First-principles data

ruthenium (Ru) (P6₃/mmc, no. 194), cleavage along a (0001) plane decorated with B interstitials, boron sheet concentration 3.95/nm², equivalent to 1 in every 4 primitive planar cells, neutral supercell, split at an interlayer distance of 2.13 Å by RPBE on rescaled r²SCAN geometries (remark: not checked against measurements) => W_sep(with B) − W_sep(pure) per B atom for rigid cleavage -0.40 eV, rigid-block cohesive strength estimated at the separation of maximum traction in r2SCAN 34.6 GPa, relative change in peak traction compared with the pure crystal, estimated at the r2SCAN peak opening -0.9 %